DFT results

Compound & Symmetry & System & Theory & Remark & Result \\
\hline
a bilayer of α-In2Se3-type In2S3 (fourfold side down) on α-In2Se3-type In2S3 (fourfold side up) in AcBbA BcCaB stacking & - & at +4% biaxial strain, sites lettered from the bottom, anions in capitals & optB86b-vdW & not checked against measurements & interlayer spacing between the facing atomic planes 2.861 Å; electrostatic potential step (vacuum above minus below) 58.0 mV; interlayer shear mode of rigid layers 17.3 cm-1; interlayer breathing mode of rigid layers 26.3 cm-1; mean electrostatic potential at the upper layer's atoms minus the lower's 57.3 mV \\
Si(110) with a full layer of H, one on each top Si atom & - & etch step (*Si)(*SiH)2SiBr + Br(g) → (*SiH)2SiBr2 + *Si• (Br• breaking the Si-Si back bond), surface area of 1.25 nm² per cell & HSE06-D3(BJ)//r²SCAN+rVV10 with a ωB97M-V cluster correction & not checked against measurements; without the halogen atom's spin-orbit coupling & adsorption energy before reaction (negative if bound) -0.33 eV; reaction energy (from the separated reactants to the product) -0.95 eV \\
NH₃-assisted hydrolysis of the Ge-H bond in GeH₂(GeH₃)-H, a Ge cluster model, in water & - & 1 M etchant, +3 explicit H2O, direct reaction, no adduct formed & PBE0-D3(BJ)/SMD//B3LYP-D4 & this method missed its lab check; ωB97M-V's barriers for Ge and SiGe are far above those from measured etch rates & Gibbs energy barrier at 25 °C (largest rise from the reactants or any minimum reached first) 138.4 kJ/mol; log10 of the Eyring rate per bond in s⁻¹ (25 °C, 1 mol/L of etchant) -11.4 \\
near-interface O vacancy in Al₂O₃/Si(001) & - & 6.7 Å deep in a-Al₂O₃ on the lower Si(001) face, interface 2, 3 Al neighbours & HISS & one site in one model; a lower structure may be missing; the same calculation in HSE06 missed its lab check & effective correlation energy U (charge +1) 0.19 eV \\
Al on In's site with added F near the interface of amorphous HfO2 on amorphous In2O3 & - & 3.0 Å into the amorphous In2O3 from interface 1 & HSE & one site in one model; a metastable level; the glass itself may hold the carrier; includes a wider rearrangement of the stack; this method missed its lab check & transition level above valence band of amorphous In2O3 (0/-1) 0.86 eV \\
adsorbed O₃ on Ru(10-15) bearing 2.2 preadsorbed trimethylenemethane (tmm) units per nm² & - & 1.35 nm² cell, tmm: trimethylenemethane & rev-vdW-DF2 & an adsorbed state may be short-lived; it may split as it lands; the layer has a lower arrangement that the search missed; the search may have missed a lower arrangement of the layer & net Bader charge on the adsorbate -0.92 e; work function change on adsorption 0.36 eV; highest harmonic wavenumber of the adsorbate 764 cm-1 \\
Si3Ge (P-4m2) with P on 1.04% of the Si sites (3.8×10²⁰ cm⁻³) & - & ordered alloy, periodic array of neutral dopants, site beside 4 Si, at the undoped r2SCAN lattice, site symmetry -42m, no spin-orbit coupling & LAK on r²SCAN geometries & the same calculation in HSE06 missed its lab check; another form is close in energy, and other methods may prefer it & computed change in the band gap (undoped host with as many electrons in jellium) 0.003 eV \\
nitrogen vacancy with an added chlorine atom near the interface of Al₂O₃ deposited on Al₀.₂₅Ga₀.₇₅N(0001) & - & distance from interface 1 1.5 Å, within Al₀.₂₅Ga₀.₇₅N, (0001) Ga-face in contact with Al₂O₃ & r²SCAN & one site in one model; the defect moves or rebonds away from this site; a lower state of another sort isn't counted; not checked against measurements & binding energy (positive if bound) relative to a free Cl atom (Fermi level at the VBM of Al0.25Ga0.75N) 1.35 eV \\
Co & Fm-3m & step along [010] on the (100) surface, unreconstructed, one layer high, from the vicinal (301) surface with terraces 5.2 Å wide & GGA-PBEsol & - & lowering of the step energy by relaxation (per period) 61 meV; number of missing neighbours per period (within 2.94 Å, beyond the terraces') 2; step period 3.46 Å; step height 1.73 Å \\
(0001)-oriented wurtzite-phase ZnO, surface-hydroxylated to 5.6 bridging OH groups/nm² & - & C atom (in C7H19N2Sn; bonded to 3 H and N; one of 4 alike) of the adsorbed product of the step O-H* + Sn(iPr)(NMe2)3 → O-Sn(iPr)(NMe2)2* + HNMe2, adsorbed at a surface density of 0.92 × 10¹⁴ per cm² & r²SCAN on r²SCAN+rVV10 geometries & the slab has an unscreened polarization field; the product may have lower forms & Bader charge of C (ground state) 0.31 e; Bader charge of C (with the core hole, counting its charge) -0.80 e; adsorbate's gain of Bader electrons with the core hole (which overstates the charge transfer) 0.16; range of the initial-state C 1s shifts over the like atoms (highest less lowest) 0.46 eV \\
zincblende GaAs & - & As_{Ga}–Cu_{Ga} center, ground-state structure at each charge state q & r²SCAN & - & lowest principal value of the elastic dipole (positive if it expands the crystal) (charge +1, Fermi level at the valence band top) -4.4 eV; middle principal value of the elastic dipole (positive if it expands the crystal) (charge +1, Fermi level at the valence band top) 1.3 eV; highest principal value of the elastic dipole (positive if it expands the crystal) (charge +1, Fermi level at the valence band top) 2.2 eV \\
the aqueous cleavage of the Si-N bond of Si(OH)3-NHSiH3 (a cluster model of silicon nitride) by acid hydrolysis with H3O⁺ & - & 1 further explicit water, etchant at 1 mol/L, associative path & LC-ωPBE-D3(BJ)/SMD//B3LYP-D4 & this method missed its lab check; with so few waters the separated reactants lie too high, so the etchant seems too reactive & Gibbs energy of the reactant complex relative to the separated reactants (25 °C) 9.4 kJ/mol; Gibbs energy of the first transition state relative to the separated reactants (Si-O forms, 25 °C) 19.7 kJ/mol; Gibbs energy of the intermediate relative to the separated reactants (adduct, 25 °C) 11.1 kJ/mol; Gibbs energy of the second transition state relative to the separated reactants (Si-N breaks and H transfer, 25 °C) 26.3 kJ/mol; Gibbs energy of the product complex relative to the separated reactants (25 °C) -48.1 kJ/mol \\